Computed values

With r²SCAN+rVV10, we obtain for LaTeCl (P4/nmm, #129) a ΔE(VB1–VB2) of 0.00 eV.
With r²SCAN+U shifted to the HSE06 gap, we obtain for Ca2BiMnO6 (C2/m) a calculated absorption threshold measured from the band-gap energy of 0.75 eV, an energy at which direct absorption first reaches 10 per micrometre of 2.84 eV, a direct absorption coefficient at 589 nm of 0.26 per μm and an ideal solar cell efficiency η (thickness L = 0.5 μm, direct absorption) of 11.9 %.
Calculations on VTa₂Ba₃O₉ (P-3m1, #164) with r²SCAN+U yield a spacing between the uppermost valence band and the next one of like spin of 0.09 eV.
Calculations on Cd₄SiSe₆ (Cc, #9) with r²SCAN+rVV10 shifted to the HSE06 gap yield a calculated absorption threshold measured from the band-gap energy of 0.21 eV, an energy at which direct absorption first reaches 10 per micrometre of 3.53 eV, a direct absorption coefficient at 589 nm of 2.5 per μm and an ideal solar cell efficiency η (thickness L = 0.5 μm, direct absorption) of 21.0 %.
Calculations on TiFe₂O₅ (P1, #1) with r²SCAN+U yield a μ_0M of 0.32 T.
With r2SCAN meta-GGA, we obtain for Ag₃Pt₂ (R-3m, #166) a shear modulus of 53.0 GPa, an E-modulus of 144 GPa, a Poisson ratio (ν) of 0.35, a ρ of 14.7 g/cm^3, a hydrostatic bulk modulus of 164 GPa and a universal elastic anisotropy index of 1.6.
With r2SCAN meta-GGA, we obtain for V4PdPt5 (P4/mmm) a DOS at the Fermi level (SOC included) of 0.68 per eV per atom.
With r²SCAN+rVV10, we obtain for C₇H₅MnNO₅ (P2₁/c, #14) an electron occupation of the 2p subshell per nitrogen atom of 3.3, an occupied N 2p band center relative to the valence band maximum of -5.25 eV, an electron occupation of the 1s subshell per hydrogen atom of 0.5, an occupied H 1s band center relative to the valence band maximum of -7.40 eV, an electron occupation of the 3d subshell per manganese atom of 5.2 and an occupied Mn 3d band center relative to the valence band maximum of -1.74 eV.
With HSE06 hybrid DFT, we obtain for USr₂RbS₅ (Immm, #71) a calculated energy gap of 2.06 eV.
Calculations on GaLi₃K₂O₄ (P2₁/c, #14) with r2SCAN meta-GGA yield a ΔE(VB1–VB2) of 0.00 eV.
Calculations on YZr3F15 (C2/c) with r2SCAN meta-GGA yield a ΔE_f of -4.14 eV/atom.
Calculations on FeMgO₃ (R-3, #148) with r²SCAN+U yield a V/N of 10.0 Å3/atom.
Calculations on AuPdTaTi (P4mm, #99) with r2SCAN meta-GGA yield a closest Ta–Pd contact distance of 2.70 Å and a closest Ti–Au contact distance of 2.71 Å.
Calculations on VIrSn (F-43m) with HSE06 hybrid DFT yield a calculated minimum direct band gap of 1.68 eV, a calculated E_g (with SOC) of 1.17 eV and a calculated E_g^dir (with SOC) of 1.43 eV.
Calculations on Al₂TiSi (I4/mmm, #139) with r2SCAN meta-GGA yield an ω_p of 3.74 eV, a Fermi velocity v_F (rms) of 4.13 ×10⁵ m/s, a product of resistivity and mean free path of 15.9 ×10⁻¹⁶ Ω m², a lowest free-carrier plasma energy of 3.67 eV, an ω_p,max of 3.88 eV and a product of resistivity and electron mean free path along the most favourable axis of 15.6 ×10⁻¹⁶ Ω m².
Calculations on In₅Pd₆Hf (Cmmm, #65) with r2SCAN meta-GGA yield a maximum ρλ over the transport axes of 24.0 ×10⁻¹⁶ Ω m².
Calculations on SbI3Cl8 (P-1) with r²SCAN+SOC yield a VB spin splitting of 0.00 meV, a valence-band spin-splitting coefficient α of 0.00 eV Å, a conduction-band spin splitting Δ_c of 0.00 meV and a spin-splitting strength α in the conduction band of 0.00 eV Å.
With r2SCAN meta-GGA, we obtain for Cu₅Ni (Amm2, #38) an absorptive part of the interband relative permittivity at 3 eV of 9.0 and an absorptive part of the interband relative permittivity at 5 eV of 5.7.
With r2SCAN meta-GGA, we obtain for Pb₄Pu₅ (P6₃/mcm, #193) a μ_0M of 1.30 T and a spin polarization at the Fermi level of 76 %.
Calculations on SrAsSe3 (P21/c) with r²SCAN+rVV10 yield a closest As–Se contact distance of 2.30 Å and a closest Sr–Se contact distance of 3.18 Å.
Calculations on Pd₂La₃Ca₂ (C2/m, #12) with r2SCAN meta-GGA yield a closest La–Pd contact distance of 2.99 Å and a closest Ca–Pd contact distance of 3.15 Å.
With r²SCAN+rVV10, we obtain for BaSbO₂At (Cmcm, #63) a V/N of 25.1 Å3/atom.
With r²SCAN+rVV10, we obtain for RuSb₂Te (Immm, #71) a mean Ru Bader volume of 18.9 Å3, a mean Sb Bader volume of 26.5 Å3 and a mean Te Bader volume of 28.1 Å3.
Calculations on PaYK₂Se₄ (P2/m, #10) with r²SCAN+rVV10 yield a closest Y–Se contact distance of 2.89 Å, a closest Pa–Se contact distance of 2.93 Å and a closest K–Se contact distance of 3.24 Å.